Q: What does r²SCAN give for MgZr3Ru2 (space group P4/mmm)?
A: The unscreened intraband plasma energy is 2.83 eV, the smallest eigenvalue of the unscreened plasma frequency tensor is 2.72 eV, the lowest plasmon energy is 13.15 eV, the plasmonic figure of merit −ε′/ε″ at 633 nm is 0.17, the solar absorptance of an opaque sample is 42 % and the visible light transmission (VLT) through a 10 nm film is 22 %.

Q: What does r²SCAN give for ZrAgInGa (space group Pmmm)?
A: The heat of formation is -0.35 eV/atom.

Q: What does r²SCAN give for Hf3Ti7Ga3Sb3 (space group No. 189)?
A: The L* is 78, the colour parameter a* is -1, the CIELAB b* is 9 and the colour coordinate C* (CIELAB) is 9.

Q: What does r²SCAN give for Rb4KF6 (space group No. 167)?
A: The heat of formation is -2.59 eV/atom.